Calculated properties

(11-20)-oriented CuPt-ordered In2AsSb surface, 6.8 Å thick film by GGA-PBE -> average distance from each atom to its closest neighbor 2.721 Å, slab thickness d between the centres of the outermost atoms 5.268 Å, smallest interatomic separation 2.651 Å
Sb2Te3 (space group Pnma), sheet, 2 layers by PBE+D3(BJ) -> average distance from each atom to its closest neighbor 2.906 Å, z_max − z_min of the atomic positions 12.96 Å, mean interlayer spacing ⟨d⟩ 6.897 Å
(001)-oriented Pt2Ni3 surface (space group C2/m, monoclinic), 8.4 Å thick film by GGA-PBE -> average distance from each atom to its closest neighbor 2.519 Å, slab thickness d between the centres of the outermost atoms 7.219 Å, smallest interatomic separation 2.497 Å
(100)-oriented GaB2As3 surface (space group Imm2, orthorhombic), 5.4 Å thick film by r²SCAN -> average distance from each atom to its closest neighbor 2.119 Å, slab thickness d between the centres of the outermost atoms 4.237 Å, smallest interatomic separation 2.035 Å
(0001)-oriented omega-phase Zr surface, 14.5 Å thick film by GGA-PBEsol -> average distance from each atom to its closest neighbor 2.946 Å, slab thickness d between the centres of the outermost atoms 12.06 Å, smallest interatomic separation 2.868 Å
InAl2P3 (space group Cmc21), (100) surface, 12.0 Å film by GGA-PBE -> average distance from each atom to its closest neighbor 2.384 Å, slab thickness d between the centres of the outermost atoms 10.54 Å, smallest interatomic separation 2.311 Å
(100)-oriented NbMo2 surface (space group Fmmm, orthorhombic), 6.4 Å thick film by GGA-PBE -> average distance from each atom to its closest neighbor 2.614 Å, slab thickness d between the centres of the outermost atoms 4.856 Å
Li3Mo2AlO6 (space group C2/m), (100) surface, 4.5 Å film by LDA -> average distance from each atom to its closest neighbor 1.880 Å, slab thickness d between the centres of the outermost atoms 3.033 Å, smallest interatomic separation 1.800 Å